Computed values

vacant O site near the interface of the HfO₂/SiO₂ stack on the (001) face of Si, 2.6 Å into the amorphous SiO2 from interface 1, the upper (001) face of Si against SiO2, total charge 0, reaction: among the atoms of Si-Si + HF, a step that breaks F-H and forms Hf-O, O-Hf, Si-H and Si-F by r²SCAN + transition-state theory with a kT/h prefactor (remark: one path at one site in one model; a more direct path may be much lower; not checked against measurements) -> log10 of the zero-point-corrected reverse rate per second (at 125 °C) -41.9, log10 of the zero-point-corrected reverse rate per second (at 400 °C) -19.2
Si₂Ge-back-bonded Ge dangling bond near the interface of SiO₂ with strain-free Si₀.₅Ge₀.₅(001), 0.5 Å into the Si0.5Ge0.5 from interface 2, total charge 0, reaction: Ge• + H2 → Ge-H + H by HISS + transition-state theory with a kT/h prefactor (remark: one path at one site in one model; the released atom ends up bonded, not free; the same calculation in HSE06 missed its lab check) -> log10 of the zero-point-corrected reverse rate per second (at 125 °C) -1.7, log10 of the zero-point-corrected reverse rate per second (at 400 °C) 4.5